First-principles data

bare Ta(110) surface, ordered monolayer of the alkyne C20H38 (R-C≡CH → RCC* + ½ H2, R = octadecyl); rev-vdW-DF2 (remark: not checked against measurements; a small difference, which magnifies errors); reaction energy per added molecule (on going from 3.72 to 4.35 per nm², negative if favourable) -5.3 eV; reaction energy per added molecule (on going from 4.35 to 5.21 per nm², negative if favourable) -4.8 eV
c-boron nitride, Mn_B, charge -1, spin 5/2, about Td symmetry, nucleus: B with 4 N at 1.50 to 1.59 Å, 2.6 Å from the atom with the most spin, mean of 12 alike; PBEsol on HSE06 geometries; isotropic ¹¹B hyperfine coupling a 2.48 MHz; axial ¹¹B hyperfine coupling b (A∥ = a + 2b) 1.20 MHz; quadrupole coupling eQVzz/h of ¹¹B -0.52 MHz; net spin on the atom (in its Voronoi cell) 0.024 electrons
shorted MIM structure with cobalt-terminated CoAl(001) plates and a (001)-oriented P4mm PbZr0.5Ti0.5O3 insulator, 16 cation planes thick, ending in (Zr,Ti)O2 below and PbO above, ordered alloy, CsCl-type CoAl strained to fit the film, abrupt single-domain model, polarized away from the top interface; r²SCAN+rVV10 (remark: not checked against measurements); out-of-plane strain in the film's middle (relative to the bulk at the same in-plane lattice) -0.9 %; mean out-of-plane polar cation-anion offset in the bulk 0.42 Å
HfO2(001) (monoclinic, clean surface), Cl atom (bonded to Si, and to Hf of the surface) of intact adsorbed SiMe3Cl, coverage 0.95 × 10¹⁴ cm⁻²; PBEsol ΔSCF on r²SCAN+rVV10 geometries (remark: not checked against measurements; the surface is metastable, as it has a lower form; at best metastable, as a reacted form is lower; a bond of the surface opens); core-level Cl 2p3/2 binding-energy shift (relative to Cl bonded to Si in gaseous SiMe3Cl) 0.91 eV
wurtzite aluminum nitride (P63mc), Ge_Al–Ti_Al, charge +1, spin 1/2, about Cs symmetry, nucleus: Al with 4 N at 1.88 to 1.91 Å, 3.02 Å from the atom with the most spin; r²SCAN on HSE06 geometries; quadrupole coupling eQVzz/h of ²⁷Al -2.18 MHz; net spin on the atom (in its Voronoi cell) 0.005 electrons
monoclinic zirconia, Y_Zr–H_i, charge -1, spin 1/2, about C1 symmetry, nucleus: Zr with 7 O at 2.14 to 2.26 Å and 1 H at 2.35 Å, with the most spin; DD-PBE0 on HSE06 geometries (remark: not checked against measurements; this charge is never the stable one; the sign means little, as η is near 1); quadrupole coupling eQVzz/h of ⁹¹Zr 10.3 MHz
diamond cubic Si (Fd-3m), Bi on Si's site next to Sb on Si's site, net spin 1 μB at charge +1 and 0 μB at charge 0; HISS (remark: it has rearranged away from the named sites; the pair isn't bound at some charges; from an extrapolated curve; such values missed their lab check); relaxation energy (charge 0, from the geometry of charge +1) 0.28 eV
the second transition state in the aqueous oxidation of the Si-Si bond of SiH-Si at a corner of a ten-atom cage cut from silicon and capped with H, as on a (111) face (a cluster model of silicon) by H2O2 with F⁻, 3 further explicit waters, etchant at 1 mol/L, its parts already together, multistep oxidation; at this point: Si-O forms, Si-Si breaks, O-O breaks and 4 H transfers; B3LYP-D4/C-PCM; Si-Si distance (bond to the leaving group) 2.508 Å; magnitude of the imaginary frequency 494 cm-1; Si-O distance (forming bond) 2.512 Å; angle between the forming bond and the bond to the leaving group 41 degrees